Computed values

We ran the study of a defect (r2SCAN, against HSE06's band edges) on an interstitial Fe atom in calciotantite (Ta₄CaO₁₁) and found that its defect formation enthalpy at mid-gap EF under the growth conditions most favourable to the defect is 0.09 eV and its interstitial E_f at EF = Eg/2 (elemental chemical potential) is 0.09 eV.

We ran r2SCANh on Zn₁₄LiGe₁₆SbO₄₈ (space group No. 146) (nonmagnetic calculation) and found that its computed energy gap is 2.66 eV.

We ran r²SCAN on double perovskite TaLa₂NaO₆ and found that its E_form is -3.35 eV/atom.

We ran r2SCAN+U+rVV10 on Mo₂NbO₆ (space group No. 102) and found that its volume is 11.8 Å^3/atom.

We ran r²SCAN on the (211) surface of AcAlO3 (space group Pm-3m) and found that its surface energy per unit area is 1.55 J/m2.

We ran r²SCAN on a neutral Ga vacancy defect in Ga₁₆Ir₇Sc₆ (space group No. 225) (under gallium-rich conditions) and found that its defect formation enthalpy ΔHf is 0.54 eV.

When Pb₄PdLi (space group No. 140) is calculated with r2SCAN+rVV10, the elongation ratio of the Wulff shape is 1, the equilibrium crystal shape (ECS) flatness is 1.3, the area-weighted mean surface energy from the Wulff construction is 0.57 J/m2, the formation energy at a particle size of 5 nm is -0.104 eV/atom, the degree of sphericity of the equilibrium crystal habit is 0.96 and the area fraction of {001} facets in the Wulff shape is 19.7 %.

When Cu₂Sc (space group No. 139) is calculated with GGA-PBEsol, the E_form is -0.25 eV/atom.

We ran r²SCAN on Ti2Ta2In (space group R-3m) and found that its shear modulus of elasticity is 30 GPa and its tensile modulus is 84 GPa.

When W₅Nb (space group No. 65) is calculated with RPBE, the RPBE ΔE_ads(*O) is -1.69 eV and the RPBE ΔE_ads(*C) is 0.74 eV.

When a (001) slab of BiSb₃S₆ (space group No. 11) is calculated with r2SCAN+rVV10, the surface energy per unit area is 0.27 J/m2.

We ran r²SCAN on Rb2TiSi3O9 (space group P63/m) and found that its bulk elastic modulus is 80 GPa.

When a (111) slab of Bi₅Sn₂In₅ (space group No. 12) is calculated with r2SCAN+rVV10, the surface energy per unit area is 0.48 J/m2.

When Ni₆ScAs₄ (space group No. 187) is calculated with r²SCAN, the volume is 13.3 Å^3/atom.

We ran r2SCAN+rVV10 on Mn₃Cs₂S₄ (space group No. 72) and found that its ρ_calc is 4.00 g/cm³, its energy above the convex hull of competing phases is -93 meV/atom and its atomization energy per atom is 4.04 eV/atom. In the lab, it shows a density of 3.86 g/cm³ (orthorhombic, single crystal, X-ray).

When V24Mo24C24F (space group P31m) (no spin) is calculated with r²SCAN, the volume is 11.6 Å^3/atom.

We ran HSE on In₂Cu₂Te₃S (space group No. 5) and found that its computed direct gap Eg^dir is 0.99 eV.

When TaCuO₃ (space group No. 12) is calculated with a fit to the RPA's screening (on r2SCAN's bands), the screening parameter μ is 1.32 Å⁻¹.

When ZnSe (space group P63mc) is calculated with HSE, the computed energy gap is 2.49 eV. In experiments on ZnSe (cubic, F-43m), the band gap is 2.6 eV.

We ran r2SCAN+rVV10 on AgCa₂O₂Br₂ (space group No. 139) and found that its ρ_calc is 4.71 g/cm³, its energy above the convex hull of competing phases is 117 meV/atom, its atomization energy per atom is 4.24 eV/atom and its total density of states (TDOS) at EF is 0.10 per eV per atom.

We ran r²SCAN on Hf₂YB₆ (space group No. 191) and found that its volume is 10.6 Å^3/atom.

We ran r²SCAN on the (112) surface of HfZn8Si7Sb16 (space group I-4) (remark: may be polar) and found that its surface energy per unit area is 0.70 J/m2.

When a (010) slab of Sc₄GeTe₃ (space group No. 65) is calculated with r2SCAN+rVV10, the surface energy per unit area is 0.69 J/m2.

When YPd4Si2 (space group Pnma) is calculated with r²SCAN, the volume is 15.9 Å^3/atom.

We ran r²SCAN on hexagonal LiZnSb (space group P63mc) and found that its bulk elastic modulus is 51 GPa.

We ran r2SCAN+rVV10 on a (101̄1) slab of Y₃GeN₂ (space group No. 194) and found that its surface energy per unit area is 1.55 J/m2.

We ran HSE06 with spin-orbit coupling on AuK₂Sb (space group No. 63) and found that its offset of the lowest direct bandgap above the fundamental bandgap (HSE06 hybrid functional with spin–orbit interaction) is 0.12 eV and its SOC-induced band gap narrowing (HSE06) is 0.09 eV.

When Nb₂TaO₆ (space group No. 136) is calculated with r²SCAN, the bulk elastic modulus is 243 GPa.

When a (011̄) slab of Cu₂VO₇As (space group No. 2) is calculated with r2SCAN+U+rVV10, the valence band maximum below the vacuum level is 7.50 eV.

When Al₅Co (space group No. 140) is calculated with r²SCAN, the net transport spin polarization along the majority-spin direction is 0.00 %, the smallest unscreened plasma frequency for any polarisation direction is 2.14 eV, the maximum plasma frequency over all directions is 2.86 eV, the bulk resistivity times mean free path, ρ0λ is 30.1 10⁻¹⁶ Ω m², the product of bulk resistivity and mean free path along the most favourable axis is 25.8 10⁻¹⁶ Ω m² and the worst-axis ρλ product is 45.2 10⁻¹⁶ Ω m².

We ran r²SCAN on BeP2 (space group C2/c) and found that its ρ_calc is 2.49 g/cm³, its energy above the convex hull of competing phases is -217 meV/atom and its atomization energy per atom is 3.92 eV/atom. In experiments on BeP2 (phase not stated), the density is 2.49 g/cm³.

We ran r2SCAN+rVV10 on a (101̄1) slab of Pd₂Ca₃ (space group No. 148) and found that its surface energy per unit area is 0.80 J/m2.